First-principles data

Calculations on a (11-20) slab of ScSH in P-6m2 (film 5.2 angstroms in thickness) with DFT-PBEsol yield a surface energy γ of 1.50 J/m2.
With DFT-PBEsol, we obtain for a (110) slab of FeCoNi in P4/mmm (film 5.2 angstroms in thickness) a surface energy γ of 2.77 J/m2.
With PET-MAD-S 1.6+D3(BJ) (machine-learned potential), we obtain for a (11-20) slab of CsAuF6 in R-3 (film 11.9 angstroms in thickness) a surface energy γ of 0.17 J/m2.
With DFT-HSE06, we obtain for a (100) slab of Y4N3 in I4/mmm (film 12.2 angstroms in thickness) (remark: doubtful: it includes the strain energy of another functional's geometry) a surface energy γ of 0.99 J/m2.
Calculations on a (100) slab of Zn3SSeTe in Imm2 (film 4.0 angstroms in thickness) with DFT-PBEsol yield a surface energy γ of 0.32 J/m2.
With DFT-r2SCAN, we obtain for a (001) slab of TiAu2Zn2 in Cmcm (film 8.6 angstroms in thickness) a surface energy γ of 1.33 J/m2.
With DFT-PBEsol, we obtain for a (010) slab of Ti3In2Se6 in C2/m (film 10.6 angstroms in thickness) a surface energy γ of 0.63 J/m2.
Calculations on a (11-20) slab of FrLuSe2 in R-3m (film 6.2 angstroms in thickness) with DFT-HSE06 yield a surface energy γ of 0.49 J/m2.
Calculations on the (11-20) surface of MgPbSSe in P-6m2 (3.9 Å film) with SevenNet-0 (machine-learned potential) yield a surface energy γ of 0.12 J/m2.
Calculations on the (11-20) surface of RbAu3Si in R3m (17.0 Å film) with DFT-PBEsol yield a surface energy γ of 0.59 J/m2.
Calculations on a (001) slab of AgS2 in Pa-3 (film 9.2 angstroms in thickness) with DFT (LDA) (remark: doubtful: it includes the strain energy of another functional's geometry) yield a surface energy γ of 0.47 J/m2.
Calculations on a (11-20) slab of C40 NbSi2 in P6422 (film 8.7 angstroms in thickness) with r²SCAN+SOC (remark: doubtful: it includes the strain energy of another functional's geometry) yield a surface energy γ of 2.09 J/m2.
With DFT-HSE06, we obtain for a (110) slab of VRh4Pt4 in I4/mmm (film 5.8 angstroms in thickness) (remark: doubtful: it includes the strain energy of another functional's geometry) a surface energy γ of 2.12 J/m2.
With r²SCAN+rVV10, we obtain for a (110) slab of Ti3FeN in Cmcm (film 11.4 angstroms in thickness) a surface energy γ of 2.75 J/m2.
With PET-OMAD-S (machine-learned potential), we obtain for a (11-20) slab of Mg3Y4Bi in R-3m (film 13.3 angstroms in thickness) a surface energy γ of 0.84 J/m2.
Calculations on the (110) surface of Pd2AuCu3 in P4/mmm (4.3 Å film) with SOGGA (remark: doubtful: it includes the strain energy of another functional's geometry) yield a surface energy γ of 1.71 J/m2.